Simulation summary

* triclinic C12H15ClN2O2S (space group P-1): r2SCAN+rVV10 C44 7.3 GPa, C55 7.7 GPa, C66 4.8 GPa, C14 -1.5 GPa, C15 -1.4 GPa, C16 -0.8 GPa
* orthorhombic Ti3CrIr2 (space group Cmmm): r2SCAN C44 96.8 GPa, C55 99.4 GPa, C66 138 GPa